Computed values

PBEsol + Boltzmann transport with a constant mean free path run on Lu4PdGa12 (Im-3m), r2SCAN structure (remark: not checked against measurements) finished: transverse ordinary magnetoresistance Δρ/ρ0 (three-axis mean, B × mean free path = 100 T·nm) = 8.3 %, transverse ordinary magnetoresistance Δρ/ρ0 (three-axis mean, B × mean free path = 1000 T·nm) = 210 %, orbital LMR at B × MFP = 100 T nm (mean of three axes) = 5.2 %, orbital LMR at B × MFP = 1000 T nm (mean of three axes) = 46 %
DFT (PBEsol) run on Ca/Hf co-substituted wurtzite AlN with cation-site fractions of 16.7% Ca and 16.7% Hf, (0001) film at 0% biaxial strain, one quasi-random Al32Ca8Hf8N48 cell, single domain (remark: not checked against measurements) finished: piezoelectric stress coefficient e33 = 1.85 C/m², piezoelectric stress coefficient e31 = -0.73 C/m², piezoelectric stress coefficient e15 = -0.33 C/m², e31,f = -1.76 C/m²
unimolecular rate theory on CCSD(T)//PBE0-D3(BJ) run on gaseous AlH2Br, 10 Pa in 100 Pa of N2 (remark: the same calculation in ωB97M-V missed its lab check on main-group rates) finished: log₁₀ of the overall single-step unimolecular decomposition rate (s⁻¹) at 100 °C = -27.7, log₁₀ of the overall single-step unimolecular decomposition rate (s⁻¹) at 200 °C = -19.5, log₁₀ of the overall single-step unimolecular decomposition rate (s⁻¹) at 300 °C = -14.2, log₁₀ of the overall single-step unimolecular decomposition rate (s⁻¹) at 400 °C = -10.4
hybrid DFT (HSE06) run on 4H-SiC (P63mc), P on Si's site next to interstitial H, in its lowest form at each charge (remark: the pair may not be bound; not checked against measurements) finished: formation enthalpy change ΔHf of the defect (q = +2, EF = E_VBM) at -1.5% hydrostatic volumetric strain = -8 meV, formation enthalpy change ΔHf of the defect (q = +2, EF = E_VBM) at +1.5% hydrostatic volumetric strain = 6 meV, strain-induced shift in formation energy under -2% in-plane biaxial strain on (001), q = +2, EF = E_VBM = 111 meV, E_form(ε = -1%) − E_form(ε = 0), uniaxial σ ∥ [100], q = +2, EF = EV, lowest-energy orientation = 106 meV, E_form(ε = +1%) − E_form(ε = 0), uniaxial σ ∥ [100], q = +2, EF = EV, lowest-energy orientation = 49 meV
HSE06 ΔSCF on r2SCAN geometries run on InGaZnO4 (amorphous, quench rate = 3 K/ps), O atom (neighbours Ga at 1.83 Å (which has 4 O), Zn at 1.89 Å (4 O), Ga at 2.00 Å (4 O), In at 2.65 Å (6 O); 2.06 Å from the defect) at an O vacancy (charge +2; the missing O was bonded to 2 Ga and 1 Zn; nearest metals Ga at 1.9 Å, Zn at 1.9 Å, Ga at 2.0 Å, Zn at 3.2 Å and Zn at 3.3 Å) (remark: not checked against measurements; a learned potential made the glass; without the cell's charged background, about 0.2 eV higher per unit of positive charge) finished: O 1s chemical shift in binding energy, referenced to the average of all O sites in the defect-free film = 0.61 eV
r2SCAN+rVV10 run on amorphous Ta2O5 surface with an OH density of 4.7 nm⁻², reaction O-H* + Ru(tmm)(CO)3 → O-Ru(CO)3(tmm·H)* (Ru(tmm)(CO)3 = tricarbonyl(trimethylenemethane)ruthenium) at a full inhibitor layer of (dimethylamino)trimethylsilane (bound by SiMe3(NMe2) + H* → SiC3H9* + C2H7N; 3.9 per nm²), less one molecule per cell,, 1.27 nm² cell (remark: one patch of a glass that a learned potential made; the slab has a lower form) finished: reacting H–C bond distance at the saddle point = 1.22 Å, reacting Ru–O bond distance at the saddle point = 3.01 Å, reacting O–H bond distance at the saddle point = 1.61 Å, reacting Ru–C bond distance at the saddle point = 2.46 Å
scalar-relativistic ωB97M-V run on Ru–Rh pair (neutral atoms, isolated), lowest electronic state found, spin-unrestricted (remark: unlike r2SCAN's) finished: Nα − Nβ at R = 0.6 Å = 3, Nα − Nβ at R = 1.8 Å = 1, Nα − Nβ at R = 2 Å = 3
r2SCAN + Landauer transport run on Σ17 (223)[1-10] symmetric tilt grain boundary in CsCl-type RuAl (remark: this method missed its lab check on pure metals' clean boundaries) finished: Sharvin-corrected specific resistance = 0.899 fΩ m², average reflection probability R = 55.4 %, G/A (Landauer) = 0.6158 ×10¹⁵ S/m²
RPBE run on Mo ad-cluster of 3 atoms on Co(0001), lowest form found, unreacted with the surface (remark: the same calculation in r2SCAN+rVV10 missed its lab check) finished: Eb/n relative to isolated adatoms (positive = attractive) = 0.80 eV, ΔE for detaching one adatom to infinite separation on the surface = 1.39 eV, formation energy per atom with respect to bulk metal = 1.44 eV, binding energy per atom relative to free atoms (positive = bound) = 4.21 eV
ωB97M-V//ωB97X-D3(BJ) run on prereaction complex for the ligand exchange NbBr5(g) + Al(CH3)2Cl(g) → NbBr4Cl(g) + Al(CH3)2Br(g), singlet (remark: not checked against measurements) finished: ΔH(298 K) relative to separated reactants = -35.1 kJ/mol
hybrid DFT (HSE06) run on wurtzite AlN with Li on 12.5% of the cation sites and P on 12.5% of the cation sites, stress-free, one quasi-random Al36Li6P6N48 cell (remark: this method missed its lab check) finished: computed band gap (counting any defect levels) = 1.91 eV
binary-encounter-Bethe (BEB) theory on Hartree-Fock orbitals with an ωB97M-V threshold run on gaseous VO2Cl, name: chlorodioxovanadium (remark: not checked against measurements; its ionization threshold is unsure; Hartree-Fock's electronic state may differ from DFT's) finished: total ionization cross section at an incident electron energy of 100 eV = 8.27 Å², total ionization cross section at an incident electron energy of 200 eV = 7.02 Å², total ionization cross section at an incident electron energy of 500 eV = 4.37 Å², total ionization cross section at an incident electron energy of 1000 eV = 2.72 Å²
hybrid DFT (HSE06) run on α-SnO (P4/nmm), interstitial Ta (remark: an unsure finite-size correction; a lower state may be missing; a charge may not be stable; unreliable, as a larger cell changes the relaxation energy greatly; this method missed its lab check on levels) finished: mean phonon energy ħω for hole capture at q = +1 = 39 meV
rev-vdW-DF2//r2SCAN+rVV10 run on clean (110) surface of tungsten, reaction Mo(CO)6 → Mo(CO)5* + CO* at a full inhibitor layer of 1,2,4-triazole (bound by triazole → C2H3N3*; 2.7 per nm²), less one molecule per cell,, 1.48 nm² cell (remark: not checked against measurements; an unconfirmed saddle) finished: energy of the transition state with respect to the separated reactants = -3.82 eV, reaction barrier from the adsorbed state = 0.71 eV, transition-state destabilization by the inhibitor (positive if raised), inhibited minus uninhibited surface at their respective best sites = 1.03 eV
DD-PBE0 run on substitutional F at the O site in a-InGaZnO with In:Ga:Zn = 3:1:2, at an O site originally bonded to Ga at 1.80 Å, In at 2.07 Å, In at 2.24 Å (remark: a learned potential made the glass; not checked against measurements; one site in one model; the ion has left its site, so it's more like an interstitial near a neutral vacancy) finished: (+/-) thermodynamic transition level below the conduction band edge = -0.38 eV
r2SCAN+rVV10 run on amorphous Al2O3 surface with an OH density of 7.2 nm⁻², reaction O-H* + HfCl4 → O-HfCl3* + HCl (first ligand exchange), 1.11 nm² cell (remark: one patch of a glass that a learned potential made; other bonds change too) finished: product-state bond length of the newly formed Hf–O bond = 2.03 Å
harmonic transition-state theory on r2SCAN+rVV10//rev-vdW-DF2 run on the reaction Mo(N(CH3)2)3* → Mo(N(CH3)2)2* + N(CH3)2* on Si-terminated tetragonal MoSi2(112) (remark: the same calculation in rev-vdW-DF2 missed its lab check on barriers; the surface itself rearranges; the barrier may be too low, as DFT didn't follow the whole path) finished: decadic logarithm of the forward rate coefficient in s⁻¹ at 200 °C = 5.4, decadic logarithm of the forward rate coefficient in s⁻¹ at 300 °C = 6.8, decadic logarithm of the forward rate coefficient in s⁻¹ at 400 °C = 7.8, log10 of the reverse rate coefficient in s⁻¹ per surface site at 300 °C, for unit coverages of the reacting species = -4.6
ωB97M-V//ωB97X-D3(BJ) run on AlH(OH)⁺ formation from gaseous AlH2(OH)⁺ by neutral loss of H (remark: not checked against measurements) finished: energy change on dissociation at 0 K = 0.17 eV
HSE06-D3(BJ)//r2SCAN+rVV10 run on Si(100)-(2×1) bearing one H and one OH per dimer, with the OH groups lined up along one side of the row, etch step (*Si)2(*SiH)Si(OH) + HF(g) + H2O(g) → (*Si)(*SiH)SiF(OH) + *SiH + H2O(g) (HF breaking the Si-Si back bond, with H2O as the proton's relay), 1.18 nm² cell (remark: r2SCAN+rVV10 missed its lab check on barriers; a higher saddle may lie on the way) finished: energy barrier from the adsorbed state = 1.90 eV, ETS − E_separated reactants = 0.53 eV, reverse barrier from the adsorbed products = 1.79 eV
r2SCAN+rVV10 run on α-cristobalite SiO2(101) with 4.9 single silanols per nm², band of the antisymmetric Si-O stretch of O bonded to two Si (one mode per cell) at the reacting site after the step O-H* + Si(nPr)Cl3 → O-SiCl3* + C3H8, 1.6 nm² cell (remark: not checked against measurements; the product may have lower forms) finished: infrared intensity per cell for polarization perpendicular to the surface = 340 km/mol
ωB97X-D3(BJ) run on gas-phase ligand-exchange intermediate (reactants TaI5 + AlH(CH3)2, products TaHI4 + Al(CH3)2I), singlet, with both the old and the new bonds finished: Al–I distance (bond formed in the reaction) = 2.61 Å, Mayer bond index of the Al-I bond that the reaction creates = 0.60
DFT (PBEsol) run on one adsorbed titanium atom on the (0001) surface of Ti (remark: the program warned about an electronic state) finished: nearest-neighbor Ti distance at the lowest-energy site = 2.22 Å, adsorption height at the most stable site, measured from the clean surface's topmost atom = 1.80 Å, magnitude of the adatom's Hirshfeld magnetic moment (spin only) at the lowest-energy site = 1.16 μB
r2SCAN-D4//ωB97X-D3(BJ) run on dissociative electron capture by gaseous GeH2(OH) to form the GeH2⁻ anion and neutral OH (remark: not checked against measurements) finished: reaction threshold energy from thermochemistry at 0 K = 2.00 eV
HSE06-D3(BJ)//r2SCAN+rVV10 run on β-Si3N4(0001) with 6.0 OH and 6.0 NH per nm², reaction O-H* + Hf(NMe2)4 → O-Hf(NMe2)3* + HNMe2 (Hf(NMe2)4 = tetrakis(dimethylamido)hafnium), 1.50 nm² cell (remark: not checked against measurements; the slab has a lower form) finished: final-state energy with products adsorbed, relative to reactants at infinite separation = -1.92 eV, reaction energy from the separated reactants to the separated products = -1.73 eV, desorption energy of the gaseous by-product = 0.19 eV